Compound  Case  Theory  Remark  Reaction energy without zero-point or thermal corrections [eV]  Thermodynamic driving force as ΔG of reaction at 200 °C, each gas at 1 bar [eV]  Thermodynamic driving force as ΔG of reaction at 300 °C, each gas at 1 bar [eV]  Thermodynamic driving force as ΔG of reaction at 400 °C, each gas at 1 bar [eV]
reaction Mo(CH2CHCH2)Cp(CO)2(g) + 21/2 O2(g) → Mo(s) + 8 CO2(g) + 2 CO(g) + 5 H2O(g)  -  RPBE//rev-vdW-DF2  this method missed its lab check, putting depositions too far uphill  -41.71  -43.71  -44.16  -44.62
reaction Ni(Me-amd)2(g) + 7 CH3CH(CH3)OH(g) → Ni(s) + 7 CH3C(CH3)O(g) + 2 N2(g) + 8 CH4(g)  Me-amd: N,N'-dimethylacetamidinate  r2SCAN+rVV10//rev-vdW-DF2  this method missed its lab check, putting depositions too far uphill  -1.72  -9.32  -10.68  -12.03
the reaction Sc(Me-amd)Cp2(g) + 1/3 Si3H8(g) → ScSi(s) + 2 CpH(g) + C2H4(g) + 2 HCN(g) + 11/6 H2(g)  Me-amd: N,N'-dimethylacetamidinate  r2SCAN+rVV10//rev-vdW-DF2  this method missed its lab check, putting depositions too far uphill  7.00  2.79  2.02  1.26
reaction WO2Cl2(g) + 1/2 CH3CH2OH(g) → W(s) + CO2(g) + 2 HCl(g) + 1/2 H2O(g)  -  optB88-vdW//rev-vdW-DF2  this method missed its lab check, putting depositions too far uphill  2.20  0.84  0.60  0.35
reaction 2 NiCp(NO)(g) + 3 Al(CH3)3(g) + 21/2 H2(g) → Ni2Al3(s) + 2 CpH(g) + 9 CH4(g) + 2 NH3(g) + 2 H2O(g)  -  rev-vdW-DF2  this method missed its lab check, putting depositions too far uphill  -15.53  -12.94  -12.77  -12.56